DFT results

the mean of r2SCAN and BEEF-vdW run on O/Pd(111) (ε = -2.7%) finished: O adsorption energy at 1/4 ML coverage = -1.20 eV, work function shift at 1/4 ML coverage = 0.55 eV, energy to exchange the top two layers with adsorbed oxygen = 0.00 eV atom⁻¹
PET-MAD (a learned potential) run on Ru (11-22) GB with C_i (site 1) + O_i (site 3) finished: mean segregation energy ΔE_seg per point defect = -0.61 eV, interfacial energy of the grain boundary = -0.289 J m-2, excess volume = 0.613 Å
LDA (SIESTA, unrelaxed, minimal basis) run on Ru (21-30) GB + 2 O (interstitial, sites 1 and 2) finished: specific GB resistivity γ = 0.4776 fΩ m²
the mean of r2SCAN and BEEF-vdW run on O/Pb(111) (ε = +8%) (remark: the structure didn't stay intact) finished: O adsorption energy at 1/4 ML coverage = -1.56 eV, work function shift at 1/4 ML coverage = -0.13 eV, perpendicular O vibrational frequency at 1/4 ML = 200 1/cm, energy to exchange the top two layers with adsorbed oxygen = 0.00 eV atom⁻¹
r2SCAN (our DFT code, on a learned potential's structure) run on Σ3(112) grain boundary in W with Si at interstitial site 1 finished: specific GB resistivity γ = 1.997 fΩ m²
PET-MAD (a learned potential, unrelaxed) run on Al substituting for Ge in an amorphous Ti0.33(Si,Ge)0.67 contact film on Si0.5Ge0.5 (sample 3, site 5, 3 Ti and 2 Si neighbors) finished: bulk-to-site segregation energy = -0.155 eV
HSE06 with spin–orbit coupling run on wide sample 6 of the C-doped a-Ti0.50(Si,Ge)0.50/Si0.5Ge0.5 contact stack (dopant on Ge site 24 of the film, coordination shell of 7 Ti) finished: bulk-to-site segregation energy = -0.568 eV, shift in the Schottky barrier for electrons = -0.0733 eV
PET-MAD (a learned potential) run on Mo Σ11(332) grain boundary with C at interstitial site 1 finished: mean segregation energy ΔE_seg per point defect = -1.78 eV, interfacial energy of the grain boundary = 0.564 J m-2, excess volume = 0.347 Å
PET-MAD (a learned potential, unrelaxed) run on P substituting for Ge in an amorphous Ti0.33(Si,Ge)0.67 contact film on Si0.5Ge0.5 (sample 3, site 5, 3 Ti and 2 Si neighbors) finished: bulk-to-site segregation energy = -0.6 eV
PET-MAD (a learned potential) run on Σ9(114) coincidence-site-lattice boundary in tungsten hosting nitrogen in interstitial cavity no. 1 finished: mean segregation energy ΔE_seg per point defect = -2.22 eV, interfacial energy of the grain boundary = 0.726 J m-2, excess volume = 0.420 Å
PET-MAD (a learned potential) run on a (10-15) grain boundary in Ru with S in hole 1 and C in hole 3 and C for its tight atom finished: mean segregation energy ΔE_seg per point defect = -1.03 eV, interfacial energy of the grain boundary = 0.185 J m-2, excess volume = 0.886 Å
r2SCAN (CP2K, on a learned potential's structure) run on Ru (10-12) grain boundary with substitutional S at the tight site finished: specific GB resistivity γ = 0.5858 fΩ m²
r2SCAN (our DFT code, on a learned potential's structure, grain ang: 15, mesh ang: 36, relaxed ang: 10) run on Rh Σ27(115) GB with B segregated to interstitial position 1 finished: mean segregation energy ΔE_seg per point defect = -1.11 eV, interfacial energy of the grain boundary = 0.476 J m-2
r2SCAN (VASP, relaxed) run on Al for Si in plane 2 (site 1, with 4 Si as neighbours) at a contact of amorphous Ti0.50Si0.50 on Si, sample 14 finished: bulk-to-site segregation energy = -0.984 eV, shift in the Schottky barrier for electrons = 0.152 eV, ΔV (doped − undoped) = -2.62 Å3
HSE06 run on P migration along the Si³⁺–O–Si⁴⁺ bridge at the Si(001)/SiO2 interface (model B, across site 2, ∠Si–O–Si = 125°) under -1.2% strain finished: formation energy referenced to the atom in crystalline Si = 3.97 eV, reaction energy of the hop = 0.680 eV
PET-MAD (a learned potential) run on Pt hopping along Si⁴⁺-O-Si⁴⁺ in amorphous SiO2, model A (across 5: Si-O-Si 125°) at -5.0% strain finished: reaction energy of the hop = 0.193 eV, E_m = 1.22 eV